Calculated properties

| Formula | Space group | System | Theory | Remark | Result |
|---|---|---|---|---|---|
| aqueous-phase scission of the silicon–nitrogen bond in SiF3-N(CH3)SiH3 (a molecular model for SiCN) by HF | - | associative pathway, 3 additional explicit waters, etchant concentration 1 mol/L | PBE0-D3(BJ)/SMD//B3LYP-D4 | this method missed its lab check; ωB97M-V's Si-N barriers are far below those from measured etch rates | Gibbs energy barrier at 25 °C (largest rise from the reactants or any minimum reached first) 41.1 kJ/mol; log10 of the Eyring rate per bond in s⁻¹ (25 °C, 1 mol/L of etchant) 5.6 |
| Mg adatom on Pt(111) | - | - | transition-state theory on PBEsol with r2SCAN+rVV10's prefactor | the same calculation in r2SCAN+rVV10 missed its lab check on barriers; only a scale, as the barrier is under 3 kT | rate per path of hopping in the easiest direction (250 °C) 1.8e+11 s⁻¹; rate per path of hopping in the easiest direction (400 °C) 3.5e+11 s⁻¹ |
| N dangling bond (backed by two Ga and one Al) near the interface of Si3N4 on the polar faces of Al0.25Ga0.75N | - | 0.8 Å into the Al0.25Ga0.75N from interface 2, the N face, (000-1), of Al0.25Ga0.75N against Si3N4, total charge 0, reaction: N-H + H′2 → N-H′ + HH′ | DFT-r2SCAN | one path at one site in one model; not checked against measurements | energy of the initial state relative to the neutral passivated site alone and H2 in the gas 0.14 eV; energy of the final state relative to the neutral passivated site alone and H2 in the gas 0.14 eV |
| non-crystalline Ga-Zn oxide of metal composition Ga:Zn = 1:1 | - | O atom (of those within 4 Å) whose 1s level changes most at an O vacancy holding one H (charge +1) | DFT-r2SCAN | such values missed their lab check; a learned potential made the glass; some sites include a lasting rearrangement of the glass | size of the quadrupole coupling C_Q of ¹⁷O (mean over 24 sites) 4.47 MHz; size of the quadrupole coupling C_Q of ¹⁷O (lowest of 24 sites) 1.76 MHz; size of the quadrupole coupling C_Q of ¹⁷O (highest of 24 sites) 6.19 MHz; scatter (1σ) of the size of the quadrupole coupling C_Q of ¹⁷O (over 24 sites) 1.48 MHz; size of the quadrupole coupling C_Q of ¹⁷O (mean over the 9 sites where it's bonded to 2 Ga and 1 Zn) 5.50 MHz; size of the quadrupole coupling C_Q of ¹⁷O (mean over the 6 sites where it's bonded to 2 Ga and 2 Zn) 2.25 MHz |
| COOH adsorbed on C6H6-precovered Mo(321) with 1.2 C6H6 per nm² | - | lateral cell area: 1.67 nm² | r2SCAN+rVV10//rev-vdW-DF2 | the same calculation in rev-vdW-DF2 missed its lab check on clean surfaces; the clean surface's cell may differ in width | change in adsorption energy from the clean surface (positive if weaker) -0.01 eV |
| 5-atom Al cluster on the β-Si3N4(10-10) surface with NH2 and NH groups at 4.5 and 4.5 per nm², respectively | - | most favorable stacked or standing-up configuration | r2SCAN+rVV10 | - | shortest Al-Al distance within the cluster 2.51 Å; shortest distance to a surface N atom 2.00 Å; net Hirshfeld spin moment on the cluster 1.0 μB; adhesion energy against the free cluster frozen in this shape (positive if bound) 3.33 eV |
| dissociation of adsorbed HCHO into CH2* and O* on Ru(0001) bearing 2.9 trimethylenemethane per nm² | - | 1.02 nm² cell, tmm: trimethylenemethane | RPBE//rev-vdW-DF2 | the reactant is unbound in this method, so this means little | activation barrier from the adsorbed reactant 1.13 eV |
| a shorted capacitor of polar (Pca21) Hf0.5Zr0.5O2 (001) between Ti-ended TiN(111) electrodes | - | 8 cation planes thick, ordered alloy, rock-salt TiN strained to fit the film, abrupt single-domain model, polarization counted from cubic fluorite, with Al in place of the metal of the electrode's first plane at its top interface, polarized toward the top interface | r2SCAN+rVV10 | not checked against measurements; the film became distorted at an interface | out-of-plane electric field in the film (negative if it opposes the polarization) -4.1 MV/cm |
| fcc Cu Σ13 (431)[-111] symmetric tilt grain boundary containing F | - | one segregated atom for every 0.98 nm² of boundary | DFT-PBEsol | only its sign in r2SCAN was checked against measurements | Rice-Wang change in the work of separation per solute atom (negative if embrittling) (solute left where the cleavage finds it) -1.54 eV |
| Ni2Al3 | P-3m1 | W migration by the vacancy mechanism, on Ni's site, paired with a vacancy of Ni | DFT-r2SCAN | - | Bader charge of W (at the transition state) -3.22 e; magnetic moment of W (at the transition state) 0 μB; relaxation volume (at the transition state) 11.8 Å³; shortest W-Al distance (at the transition state) 2.52 Å; shortest W-Ni distance (at the transition state) 2.77 Å |
| amorphous In-Ga oxide (In:Ga = 1:5) | - | Ga atom (neighbours O at 1.86, 1.86 and 1.87 Å; H at 1.53 Å; nearest metal Ga at 2.94 Å; 1.53 Å from the defect) at an O vacancy holding one H (charge -1; as H on metal; the missing O was bonded to 3 Ga; nearest metals Ga at 1.8 Å, Ga at 1.8 Å, Ga at 2.0 Å, Ga at 3.3 Å and Ga at 3.6 Å) | HSE06 ΔSCF on r2SCAN geometries | not checked against measurements; a learned potential made the glass; metals trap two of the electrons, and in HSE06 such forms are almost never as stable as charge +1; without the cell's charged background, about 0.2 eV higher per unit of positive charge | core-level Ga 2p binding-energy shift (relative to its element's mean in the defect-free film) -0.55 eV |
| ordered Ga0.5Al0.5Sb | No. 115 | point defect Er_Al, ordered compound, μi set to the pure elements | r2SCAN+rVV10 with HSE06 band edges | the guest's 4f shell is frozen; not checked against measurements | formation energy with Fermi level in mid gap -0.01 eV; most stable charge with Fermi level in mid gap 0.00 e |
| AlClI3 adsorbed on Al/Cu-terminated η2-CuAl(001) (axes b < c < a) | - | - | optB88-vdW//rev-vdW-DF2 | the same calculation in rev-vdW-DF2 missed its lab check | formation energy (against Al(s), HCl(g), HI(g) and H2(g)) -7.38 eV |
| gaseous cyclopentanone | - | - | binary-encounter-Bethe (BEB) theory on G0W0 levels//ωB97X-D3(BJ) | not checked against measurements | total electron-impact ionization cross section at 70 eV 14.0 Å²; total electron-impact ionization cross section at 100 eV 13.8 Å²; total electron-impact ionization cross section at 200 eV 11.2 Å²; total electron-impact ionization cross section at 500 eV 6.63 Å²; total electron-impact ionization cross section at 1000 eV 4.04 Å² |
| hydroxylated α-Al2O3(0001), with 5.1 terminal OH and 5.1 bridging OH per nm² | - | surface O atom (bonded to 2 H and Al; donating 2 H bonds to O; 0.3 Å below the adsorbate-free surface's top heavy atom) beside intact adsorbed acetylacetone (enol), coverage 0.73 per nm² | r2SCAN on r2SCAN+rVV10 geometries | a bond of the surface opens | Bader charge of O (ground state) -1.36 e; Bader charge of O (with the core hole, counting its charge) -0.89 e |
| cleavage of the Ti-O bond in TiF3-OSi(OH)3 (a model cluster for Ti silicate) by aqueous HF | - | with 3 extra explicit water molecules and 1 M etchant, route where the new group first attaches to the metal | ωB97M-V/C-PCM//B3LYP-D4 | this method missed its lab check; the change with temperature is unreliable; the metal has fewer neighbors than in many solids, so may react far more easily than its film; the metal may hold too few waters; ωB97M-V's barriers on metals are below measured ones; forms with a further bridge, which can be much lower, were left out | log10 of the Eyring rate per bond in s⁻¹ (80 °C, 1 mol/L of etchant) 5.8 |
| zinc-blende ZnTe | - | point defect Ge_Zn, total magnetic moment 0 μB for q = +2 and 1 μB for q = +1 | DFT-r2SCAN | such energies were too low in their lab check | vertical emission energy if radiative (electron capture at charge +2) 1.30 eV; vertical photoionization energy (hole release from charge +2) 0.50 eV |
| cadmium telluride | No. 216 | [211] tensile deformation with full transverse and shear relaxation | DFT-r2SCAN | - | strain energy (at 15% tensile strain) 92.5 meV/atom; strain energy (at 17.5% tensile strain) 122.2 meV/atom; strain energy (at 19% tensile strain) 141.3 meV/atom; strain energy (at 20% tensile strain) 153.2 meV/atom; strain energy (at 21.2% tensile strain) 168.4 meV/atom; strain energy (at 22.5% tensile strain) 182.8 meV/atom |
| hafnon (hafnium silicate) | - | N_O–Ti_Hf pair, ground-state structure at each charge state q | DD-r2SCAN | not checked against measurements | transition level above valence band (0/-1) 3.10 eV; pressure coefficient of the transition level's height above the valence band (0/-1) 12 meV/GPa; pressure coefficient of the transition level's depth below the conduction band (0/-1) 13 meV/GPa |
| beta-gallium oxide | No. 12 | Be_Ga–Cl_O pair, charge +1, spin 1/2, on the Ga site with 4 O at a mean 1.84 Å and the O site with 3 Ga at a mean 1.91 Å, about C1 symmetry, nucleus: O with 1 Be at 1.68 Å and 2 Ga at 1.94 to 2.10 Å, with the most spin | DFT-HSE06 | - | net p spin on the atom (in its PAW sphere) 0.537 electrons |
| gaseous CH2ClCH2Cl | - | name: 1,2-dichloroethane | G0W0@ωB97X-D3(BJ)//ωB97X-D3(BJ) | - | binding energy of occupied level 7 (counted from the highest, with levels of like energy grouped) 15.8 eV; binding energy of occupied level 8 (counted from the highest, with levels of like energy grouped) 17.4 eV |
| B on Si's site with added H near the interface of nitrided SiO2 on the polar faces of 4H-SiC | - | 3.7 Å into the 4H-SiC from interface 1, the Si face, (0001), of 4H-SiC against nitrided SiO2 | TASK | one site in one model; shallow levels aren't counted | stable charge across the gap of 4H-SiC 0.00 e |
| chlorine grain boundary diffusion in fcc iridium at the Σ9 (221)[1-10] symmetric tilt GB | - | - | DFT-r2SCAN | this method missed its lab check | energy of the substitutional Cl above the most stable state of Cl there 0.00 eV; energy of the pair of substitutional Cl and a vacancy on Ir sites above the most stable state of Cl there 0.24 eV; energy of the Cl interstitial or interstitialcy above the most stable state of Cl there 1.77 eV |
| non-crystalline In–Ga–Zn oxide with [In]:[Ga]:[Zn] = 3:2:1 | - | In atom (with a share of the trapped electrons; neighbours O at 2.11, 2.18, 2.21 and 2.37 Å; nearest metal In at 2.88 Å; 5.15 Å from the defect) at interstitial H (charge -1; as a hydroxyl; nearest metals Zn at 2.4 Å, Zn at 2.6 Å, Ga at 2.7 Å, In at 2.7 Å and In at 3.0 Å) | LAK on r2SCAN geometries | such values missed their lab check, which had only other elements; a learned potential made the glass; metals trap two of the electrons, and in HSE06 such forms are almost never as stable as charge +1; includes a lasting rearrangement of the glass | quadrupole coupling C_Q of ¹¹⁵In 374 MHz; field-gradient asymmetry η 0.06 |